Simulation summary

crystal; symmetry; case; theory; surface energy [J/m²]
(001)-oriented Ba8Sr8PbTi15O48 surface; Imm2, orthorhombic; -; DFT (r2SCAN); 1.0
YRhO3; Pnma; (210) surface; r²SCAN+rVV10; 2.3
(12-1)-oriented AgCuIn2Te2Se2 surface; C2, monoclinic; -; r²SCAN+rVV10; 0.5
(111)-oriented CrB-type ThIr surface; -; -; DFT (r2SCAN); 1.2
(100)-oriented wurtzite-derived magnesium germanium nitride surface; -; -; DFT (r2SCAN); 1.8
(110)-oriented Pb3Bi(PO4)3 surface; Cc, monoclinic; -; DFT (r2SCAN); 0.6
(101)-oriented CaPt3Si2 surface; C2/m, monoclinic; -; DFT (r2SCAN); 1.3
(10-14)-oriented Bi2Mg4O9 surface; P-3c1, trigonal; -; DFT (r2SCAN); 1.4
(012)-oriented Ca2ZnAsN surface; P2_1/m, monoclinic; -; r²SCAN+rVV10; 0.9
(210)-oriented Sc3GaC surface; Pm-3m, cubic; -; DFT (r2SCAN); 1.9
(01-15)-oriented NiMo17N36 surface; R3m, rhombohedral; -; DFT (r2SCAN); 2.3
(111)-oriented Ti2ReOs surface; Fm-3m, cubic; -; r²SCAN+rVV10; 3.7